Calculations on BiNiZr in F-43m, cubic with r2SCAN yield a N(EF) of 0.65 per eV per atom.
With r2SCAN, we obtain for Co2Ni in C2/m, monoclinic a N(EF) of 0.84 per eV per atom.
Calculations on U3Ni2P4 in C2/m with r2SCAN yield a N(EF) of 0.73 per eV per atom.
Calculations on In3La12Zr in P4/mmm, tetragonal with r2SCAN yield a N(EF) of 1.21 per eV per atom.
With r2SCAN, we obtain for FePt12Zn3 in P4/mmm a N(EF) of 0.78 per eV per atom.
With r2SCAN, we obtain for MoRh9Ti2 in P4/mmm, tetragonal a N(EF) of 0.55 per eV per atom.
With r2SCAN, we obtain for BaSrIn2Ge2 in P-3m1 a N(EF) of 0.39 per eV per atom.
With r2SCAN, we obtain for Au2Ga2MgSc in P-3m1, trigonal a N(EF) of 0.36 per eV per atom.
With r2SCAN, we obtain for NU in R-3m, rhombohedral a N(EF) of 0.60 per eV per atom.
With r2SCAN, we obtain for CaGaIrSn in Amm2, orthorhombic a N(EF) of 0.38 per eV per atom.
With r2SCAN, we obtain for Ni4P2Zr in P42/mnm, tetragonal a N(EF) of 0.82 per eV per atom.
Calculations on AgGaLa2 in Fm-3m, cubic with r2SCAN yield a N(EF) of 0.80 per eV per atom.
Calculations on Nb2Pt9Ga in P4/mmm with r2SCAN yield a N(EF) of 0.64 per eV per atom.
Calculations on Ca5N2Sn3Sr2 in Cmmm, orthorhombic with r2SCAN yield a N(EF) of 0.10 per eV per atom.
Calculations on AlRh2Zr in Fm-3m, cubic with r2SCAN yield a N(EF) of 0.85 per eV per atom.
Calculations on Ag9Ge2O8I in C2/m with r2SCAN yield a N(EF) of 0.043 per eV per atom.
With r2SCAN+U+rVV10, we obtain for Ag4Cl6FMn in F-43m, cubic a N(EF) of 0.38 per eV per atom.
Calculations on In3Pt2ScY2 in Amm2, orthorhombic with r2SCAN yield a N(EF) of 0.54 per eV per atom.
With r2SCAN, we obtain for La2RuAu3Al4 in P-4m2 a N(EF) of 0.47 per eV per atom.
With r2SCAN, we obtain for V6WCr2 in P-1 a N(EF) of 1.02 per eV per atom.
Calculations on Au12Cu5Sr2 in R-3m, rhombohedral with r2SCAN yield a N(EF) of 0.27 per eV per atom.
With r2SCAN, we obtain for Ga2Mg3Sn in P4/mmm, tetragonal a N(EF) of 0.35 per eV per atom.
With r2SCAN, we obtain for CMn2PaSi2 in P4/mmm, tetragonal a N(EF) of 0.59 per eV per atom.
With r2SCAN, we obtain for CaAgSn2S4 in P2/m a N(EF) of 0.23 per eV per atom.